Calculated properties

When one impact of a neutral 25 eV Xe atom on slab of Si$_{0.5}$Ge$_{0.5}$(100)-(2×1) with one Cl at each end of every surface dimer (impinging along the normal, aimed 0.1 Å from the highest Si, with the line 0.64 Å from an Cl atom 1.9 Å over the top and 0.10 Å from an Si atom in the top level, surface at 0 K) is calculated with r2SCAN molecular dynamics (remark: not checked against measurements; one trajectory, not a mean), the N$_{broken}$, slab bonds still broken between remaining atoms after relaxing is 6 and the number of new bonds in the slab between the atoms that remain, after relaxing is 6.

We ran r2SCAN on HSE06 geometries on Y on Al's site next to a vacancy of Al in wurtzite AlN in P63mc (charge 0, spin 3/2, about Cs symmetry, nucleus: Al with 4 N at 1.82 to 1.89 Å, 3.19 Å from the atom with the most spin, mean of 2 alike) and found that its ²⁷Al quadrupolar coupling constant is 4.24 MHz and its site spin magnetisation (Voronoi-cell integration) is -0.001 electrons.

We ran LAK on r2SCAN geometries on an O atom (neighbours Zn at 1.86 Å (which has 2 O), Zn at 1.92 Å (4 O), Zn at 1.92 Å (4 O); 3.04 Å from the defect) at an O vacancy holding one H (charge 0; as H on metal; the missing O was bonded to 1 Ga and 3 Zn; nearest metals Zn at 1.6 Å, Ga at 1.9 Å, Zn at 2.3 Å, Zn at 2.3 Å and Ga at 3.2 Å) in amorphous Ga-Zn oxide (Ga:Zn = 1:5) (remark: a learned potential made the glass; it may ionize in a larger cell; this form is never the stable one in HSE06) and found that its s contribution to the local spin moment in the PAW sphere is 0.006 electrons and its α minus β p-electron population in the atom's PAW sphere is 0.042 electrons.

When an O atom (bonded to 3 In and 1 Zn; 2.87 Å from the defect) at an O vacancy holding one H (charge +1; as H on metal; the missing O was bonded to 3 In and 1 Zn; nearest metals Zn at 1.8 Å, In at 2.2 Å, In at 2.3 Å, In at 2.8 Å and In at 2.9 Å) in amorphous oxide of In and Zn in the atomic ratio 1:1 is calculated with HSE06 on r2SCAN geometries (remark: such values missed their lab check; a learned potential made the glass), the oxygen-17 quadrupolar coupling C_Q is 1.21 MHz.

When GaN, layered hexagonal, buckling suppressed by constraint, cation-site dopants Ca (8.33%) and Nb (4.17%) (zero stress, one Ga$_{42}$Ca$_{4}$Nb$_{2}$N$_{48}$ special quasirandom structure (SQS)) is calculated with r2SCAN+rVV10, the effective number of nearest neighbors of Ga is 3.7, the mean bond length of gallium atoms is 1.960 angstrom, the effective number of nearest neighbors of Ca is 4.7, the mean bond length of calcium atoms is 2.273 angstrom, the effective number of nearest neighbors of Nb is 3.9 and the mean bond length of niobium atoms is 1.967 angstrom.

When a nearest-neighbor H$_\text{i}$–H$_\text{i}$ pair in zinc-blende SZn in F$\bar{4}$3m, No. 216 (charge 0, D2d symmetry, local vibrational mode: the highest of 4, mainly a stretch of H-H) is calculated with r2SCAN, the proportion of the vibrational mode's kinetic energy carried by one atom of the defect's hydrogen pair is 0.50, the fraction of the mode's kinetic energy on the other of the two defect H atoms is 0.50 and the angular deviation from ⟨100⟩ of the motion of the other atom of the defect's hydrogen pair is 1 degrees.

When SnSSe (S-Sn-Se from the bottom) on ZrSe$_{2}$ at an upper-layer sliding of 7/12 of the long cell diagonal from AbC CaB stacking (strain-matched to a common lattice, stacking letters run upward with anion sites capitalized, AbC AbC falls at 1/3) is calculated with r2SCAN+rVV10 (remark: not checked against measurements), the E$_{rel}$ (reference: AbC AbC stacking) is 24.27 meV per unit cell, the van der Waals gap (distance between facing atomic planes) is 3.180 angstrom and the electrostatic potential jump from the vacuum below to the vacuum above is 242.4 mV.

When the reaction Si-O + H2S → Si-SH + H-O of one molecule with one Si-O bond in amorphous La2Si2O7 (at one 1.66 Å bond picked as typical, with the attacked Si bonded to 4 O, and the leaving O to 2 Si at an angle of 118° to the bond) is calculated with transition-state theory on r2SCAN+rVV10 (remark: not checked against measurements; a learned potential made the glass; other bonds change too; the highest of 2 saddles; includes the molecule's move from another atom, where it may react more easily; rough, as the saddle's unstable mode wasn't resolved; a higher saddle may lie on the way; no tunnelling or back reaction), the log10 of the pre-exponential factor in s⁻¹ at 25 °C, including the zero-point contribution is 12.2, the log10 of the pre-exponential factor in s⁻¹ at 400 °C, including the zero-point contribution is 12.6 and the log10 of the pre-exponential factor in s⁻¹ at 900 °C, including the zero-point contribution is 12.7.

We ran r2SCAN on Ca diffusion via vacancies in tantalum nitride TaN in P$\bar{6}$m2, No. 187 (replacing tantalum, with a tantalum-site vacancy as its partner) (remark: this method missed its lab check; a structure wasn't relaxed in its final electronic state) and found that its diffusion activation energy at constant vacancy concentration is 3.00 eV.

We ran r2SCAN+rVV10 on rescaled r2SCAN geometries on a F$_\text{i}$ center in tantalum aluminum carbide Ta$_{2}$AlC in P6$_{3}$/mmc, No. 194 (at 1 bar F$_{2}$, assuming no compound formation) (remark: not checked against measurements; beyond the dilute limit, so only a formal value) and found that its base-10 logarithm of the solid solubility of fluorine at 100 °C in atoms per matrix atom is 28.7, its base-10 logarithm of the solid solubility of fluorine at 400 °C in atoms per matrix atom is 13.9 and its base-10 logarithm of the solid solubility of fluorine at 800 °C in atoms per matrix atom is 7.2.

We ran PBE0-D3(BJ)/SMD//B3LYP-D4 on aqueous acid attack by H$_{3}$O⁺ on cluster-modeled GeO$_{2}$ (Ge(OGeH$_{3}$)(OH)$_{2}$-OGeH$_{3}$) with hydrolytic Ge-O bond rupture (3 added explicit waters, c(etchant) = 1 mol/L, associative path instead of the lowest path located) (remark: this method missed its lab check; probably too high, as the hydronium must stay beside the bond) and found that its maximum Gibbs energy rise from the reactants or any minimum to a later transition state at 25 °C is 49.8 kJ mol⁻¹.

When the reaction Ru(C2H5)Cp(CO)2* → Ru(C2H5)Cp(CO)* + CO* on Ru(0001) precovered with 5.0 O per nm² (supercell area of 1.59 nm²) is calculated with harmonic transition-state theory on r2SCAN+rVV10//rev-vdW-DF2 (remark: the same calculation in rev-vdW-DF2 missed its lab check on clean surfaces' barriers; may be too fast, as any rise to the separated fragments isn't counted), the log10 of the forward rate constant in s⁻¹ at 200 °C is 12.2, the log10 of the forward rate constant in s⁻¹ at 300 °C is 12.3, the log10 of the forward rate constant in s⁻¹ at 400 °C is 12.4 and the log10 of the reactive sticking probability at 300 °C, assuming no blocking by the layer is 0.0.

We ran r2SCAN on HSE06 geometries on a nearest-neighbor Hf$_\text{Al}$–H$_\text{i}$ pair in theta-Al$_{2}$O$_{3}$ (charge +1, spin 1/2, on the Al site with 6 O at a mean 1.93 Å, about Cs symmetry, nucleus: O with 1 H at 1.09 Å and 3 Al at 1.83 to 2.01 Å, 1.09 Å from the atom with the most spin) (remark: this charge is never the stable one; in a test radical the isotropic part was over 25% off the all-electron value) and found that its isotropic ¹⁷O hyperfine constant A$_{iso}$ is -169 MHz and its ¹⁷O anisotropic HFCC A$_{aniso}$ (A∥ = A$_{iso}$ + 2A_aniso) is -20.7 MHz.

We ran r2SCAN with half a core hole on an O atom (neighbours Ga at 1.78 Å (which has 4 O), In at 1.98 Å (4 O); 3.89 Å from the defect) at an O vacancy (charge +2; the missing O was bonded to 3 In and 1 Zn; nearest metals In at 2.2 Å, In at 2.4 Å, In at 2.8 Å, In at 3.3 Å and Zn at 3.5 Å) in low-density amorphous InGaZnO$_{4}$ (5.53 g/cm³) (broadening of 1 eV, energy axis shifted so the ZnO peak matches experiment) (remark: not checked against measurements; a learned potential made the glass; includes a lasting rearrangement of the glass) and found that its oxygen K-edge photoabsorption cross section at peak 1 of 2 is 1.10 Mb and its oxygen K-edge photoabsorption cross section at peak 2 of 2 is 0.54 Mb.

We ran rev-vdW-DF2//r2SCAN+rVV10 on Si$_{2}$H$_{6}$ on an isolated monolayer of WS$_{2}$ (non-dissociative adsorption, θ = 0.72 nm⁻²) (remark: not checked against measurements) and found that its binding energy to the surface (negative if bound) is -0.29 eV.

When the reactant complex of the gas-phase ligand exchange Ni(tmeda)Cl2 + AlI3 → Ni(tmeda)ClI + AlClI2 (triplet; tmeda: tetramethylethylenediamine) is calculated with ωB97X-D3(BJ), the S$_{rel}$ (298 K, 1 bar, separated reactants as zero) is -184.3 J/(mol K), the net charge of the first reactant fragment from Hirshfeld population analysis is 0.37 e and the fragment spin population of reactant 1 is 2.00.